Simulation summary

| Crystal | Space group | System | Method | Result |
|---|---|---|---|---|
| HfPd$_{7}$ | Fm$\bar{3}$m, #225 | at 3 gigapascals | DFT-r2SCAN | lattice parameter a 7.858 Å; density 12.64 g/cm³; mean NN distance 2.778 Å; shortest Hf–neighbor distance in the first coordination shell 2.778 Å; longest Hf–neighbour distance in the first coordination sphere 2.778 Å; volumetric strain -1.513 % |
| F$_{9}$Ni$_{2}$Rb$_{3}$ | P6$_{3}$/mmc, #194 | - | PBE+U | lattice parameter a 6.064 Å; c-axis length 14.71 Å |
| Fe$_{6}$GaGe | P$\bar{6}$m2, #187 | -1% equibiaxial strain in (0001) | DFT-r2SCAN | lattice parameter a 5.118 Å; c-axis length 4.246 Å; density 8.231 g/cm³; mean NN distance 2.488 Å; shortest Ge–neighbor distance in the first coordination shell 2.560 Å; longest Ge–neighbour distance in the first coordination sphere 2.618 Å |
| Co$_{2}$Ge$_{2}$Nb | I4/mmm, #139 | - | DFT-r2SCAN | lattice parameter a 3.679 Å; c-axis length 10.11 Å; density 8.638 g/cm³; mean NN distance 2.387 Å |